isolated slab with 8 metal-atom layers built from bulk P42/nmc ZrO2 in the (100) orientation, indexed on a 3.6 × 3.6 × 5.2 Å cell, with 3 × (O replaced by NH) on each face per 37 Å² cell by r2SCAN+rVV10 (remark: not checked against measurements; it may have no barrier to the lower form; sensitive to the arrangement of H; only metastable) -> mean Bader charge of the cations in cation layer 1 from the higher-vacuum-level face 2.53 e, mean Bader charge of the cations in cation layer 2 from the higher-vacuum-level face 2.60 e, mean Bader charge of the cations in cation layer 3 from the higher-vacuum-level face 2.67 e, mean Bader charge of the cations in cation layer 4 from the higher-vacuum-level face 2.69 e, mean Bader charge of the cations in cation layer 5 from the higher-vacuum-level face 2.69 e, mean Bader charge of the cations in cation layer 6 from the higher-vacuum-level face 2.67 e
a free-standing (111) film of 5 cation layers cut from non-polar orthorhombic (Pbcn) HfO2, indexed on a 4.9 × 5.7 × 5.2 Å cell, with 2 × (O replaced by 2 F) on each face per 48 Å² cell by r2SCAN+rVV10 (remark: not checked against measurements) -> average cation Bader charge in cation layer 1 from the surface (averaged over both surfaces) 2.69 e, average cation Bader charge in cation layer 2 from the surface (averaged over both surfaces) 2.67 e, average cation Bader charge in cation layer 3 from the surface (averaged over both surfaces) 2.67 e
unsupported 8-cation-layer (101) slab cleaved from ferroelectric o-Hf0.5Zr0.5O2 (Pca21), polar axis c, Hf and Zr in alternate planes, in-plane lattice relaxed, with areas as cut, bare, faces named by its polarization as cut by r2SCAN+rVV10 (remark: not checked against measurements; the film left that phase as it relaxed, and what it became depends on the search) -> average Bader charge on the cations of cation plane 1, counting from the surface with positive polarization charge 2.59 e, average Bader charge on the cations of cation plane 2, counting from the surface with positive polarization charge 2.66 e, average Bader charge on the cations of cation plane 3, counting from the surface with positive polarization charge 2.66 e, average Bader charge on the cations of cation plane 4, counting from the surface with positive polarization charge 2.66 e, average Bader charge on the cations of cation plane 5, counting from the surface with positive polarization charge 2.66 e, average Bader charge on the cations of cation plane 6, counting from the surface with positive polarization charge 2.66 e